Calculated properties

compound  symmetry  case  functional  result
monoclinic InPd5  C2/m, no. 12  at the lattice parameters of Pd5Ag  r2SCAN meta-GGA  ⟨d_NN⟩ 2.770 Å; mean distance between the indium site and the 12 closest atoms 2.787 Å
Zr3TaAu8  Immm  on the lattice of TaNb3Au8  r2SCAN meta-GGA  ⟨d_NN⟩ 2.695 Å; mean distance between the zirconium site and the 14 closest atoms 2.985 Å
MgCd2HgS4  P3m1  on the lattice of MgCd2HgSe4  HSE06 hybrid DFT  ⟨d_NN⟩ 2.628 Å; mean distance between the sulfur site and the 4 closest atoms 2.645 Å
Fe2Au3Ge  P63/mmc  on the lattice of Fe2Cu3Ge  GGA-PBEsol  ⟨d_NN⟩ 2.458 Å; mean distance between the gold site and the 12 closest atoms 2.550 Å
A-type lanthanum oxide  -  +1.5% [1-100]/[0001] shear strain  HSE06 hybrid DFT  ⟨d_NN⟩ 2.429 Å; minimum first-shell coordination distance d_min of O 2.358 Å; longest O–X distance (X = first-shell neighbor) 2.755 Å
tetragonal Cd5Y4La  P4/mmm, no. 123  at the lattice parameters of LaY4In5  r2SCAN meta-GGA  ⟨d_NN⟩ 3.261 Å; mean distance between the Cd site and its first-shell neighbors 3.383 Å
rhombohedral CdMgSeTe  R3m, no. 160  +2% biaxial strain parallel to (10-10), zero out-of-plane strain  HSE06 hybrid DFT  ⟨d_NN⟩ 2.714 Å; minimum first-shell coordination distance d_min of Cd 2.701 Å; longest Cd–X distance (X = first-shell neighbor) 2.819 Å
TiZrN2  C2/m  +1.6% uniaxial strain along [010], other dimensions held  r2SCAN meta-GGA  ⟨d_NN⟩ 2.182 Å; minimum first-shell coordination distance d_min of Zr 2.220 Å; longest Zr–X distance (X = first-shell neighbor) 2.306 Å
HfFe2Pd9  P4/mmm  +2% biaxial strain in the (110) plane, other dimensions held  GGA-PBEsol  ⟨d_NN⟩ 2.740 Å; minimum first-shell coordination distance d_min of Fe 2.732 Å; longest Fe–X distance (X = first-shell neighbor) 2.799 Å
Sn3S2Se2Te2  P3m1  on the lattice of Pt3S2Se2Te2  r²SCAN+D3(BJ)  ⟨d_NN⟩ 2.649 Å; mean distance between the tin site and the 6 closest atoms 2.675 Å
tetragonal Au2PtTi3  P4/mmm, no. 123  at the lattice parameters of Sc3PtAu2  r2SCAN meta-GGA  ⟨d_NN⟩ 2.875 Å; mean distance between the Ti site and its first-shell neighbors 3.042 Å
tetragonal Co4Si5  I4/mmm, no. 139  at the lattice parameters of Co4Ni5  GGA-PBEsol  ⟨d_NN⟩ 2.315 Å; mean distance between the silicon site and the 12 closest atoms 2.421 Å